We ran HSE06 on S on C's site next to interstitial N in 4H-SiC in P63mc (4H polytype, charge 0, spin 1/2, on the hexagonal site of C, about C1 symmetry, nucleus: C with 4 Si at 1.84 to 1.90 Å, 1.88 Å from the atom with the most spin) (remark: this charge is never the stable one) and found that its smallest-magnitude principal component of the carbon-13 HFC tensor is 58.8 MHz, its intermediate-magnitude principal value of the ¹³C hyperfine tensor is 59.3 MHz, its largest-magnitude principal value of the ¹³C hyperfine tensor is 67.8 MHz and its core-polarization correction to the ¹³C Fermi-contact hyperfine coupling is -1.33 MHz.
When the Be-vacancy pair (Be_C–Vac_C) in diamond (C) (charge -1, spin 1/2, about Cs symmetry, nucleus: C with 3 C at 1.51 to 1.53 Å, 2.69 Å from the atom with the most spin, mean of 2 alike) is calculated with HSE06, the smallest-magnitude principal component of the carbon-13 HFC tensor is 78.5 MHz, the intermediate-magnitude principal value of the ¹³C hyperfine tensor is 78.7 MHz, the largest-magnitude principal value of the ¹³C hyperfine tensor is 134 MHz and the core-polarization correction to the ¹³C Fermi-contact hyperfine coupling is -20.2 MHz.